Calculated properties

Within DFT-HSE06, the (110) CuBO₂ surface (I4̄2d) (9.1 Å film) is found to have an E_vac − E_CBM of 2.80 eV.